Calculated properties

When Rh(cyclo[CCHCHCHCH]) adsorbed on Al/Rh-terminated RhAl(110) is calculated with rev-vdW-DF2, the nearest-neighbour Rh_ads–Al_surf distance is 2.37 Å, the shortest Rh-Rh bond length at the adsorbate/surface interface is 2.75 Å, the nearest-neighbour C_ads–Rh_surf distance is 2.12 Å, the longest Rh-C bond length in the adsorbate is 2.28 Å and the longest C–C bond in the adsorbed species is 1.48 Å.